Within r2SCAN, SeO2 (P212121) is found to have a density of 4.03 g/cm³, an energy above competing phases of 21 meV/atom and a cohesive energy of 3.42 eV/atom. When SeO2 (selenolite, tetragonal, P42/mbc) is measured, the density is 4.161 g/cm³ (299 K, X-ray diffraction).
PdGa (P213) was studied in r2SCAN, where its density equals 9.92 g/cm³, its energy above competing phases equals -75 meV/atom, its cohesive energy equals 4.13 eV/atom and its states at Fermi level equals 0.26 per eV per atom.